Simulation summary

4H-SiC (P6₃mc), Re_Si center, 4H polytype, charge +1, spin 1, on the quasi-cubic site of Si, about C3v symmetry, nucleus: C with 3 Si at 1.90 to 1.91 Å and 1 Re at 1.99 Å, 1.99 Å from the atom with the most spin by hybrid DFT (HSE06) -> smallest-magnitude principal value of the ¹³C hyperfine tensor -13.3 MHz, intermediate-magnitude principal value of the ¹³C hyperfine tensor -13.3 MHz, largest-magnitude principal component of the carbon-13 HFC tensor -16.3 MHz, core spin-polarisation contribution to the ¹³C Fermi contact term -0.23 MHz
diamond (C), Be_C–N_C, charge 0, spin 1/2, about Cs symmetry, nucleus: C with 3 C at 1.50 to 1.53 Å and 1 Be at 1.64 Å, 2.7 Å from the atom with the most spin, mean of 2 alike by hybrid DFT (HSE06) -> smallest-magnitude principal value of the ¹³C hyperfine tensor 11.1 MHz, intermediate-magnitude principal value of the ¹³C hyperfine tensor 11.7 MHz, largest-magnitude principal component of the carbon-13 HFC tensor 37.7 MHz, core spin-polarisation contribution to the ¹³C Fermi contact term -9.14 MHz